With PBE, we obtain for InAlSb2 (indium aluminum antimonide) in P-4m2, no. 115 ((110)-plane biaxial strain: +2%) a calculated E_g of 0.3 eV.